DFT results

When Ba on Mo's site in 2H-MoS2 in P63/mmc is calculated with G₀W₀@r²SCAN + r²SCAN+rVV10 relaxation energies (remark: a charge may not be stable; not converged with the cell's size; a doubtful quasiparticle; not checked against measurements), the (0/1+) thermodynamic transition level above the valence band edge is 0.07 eV.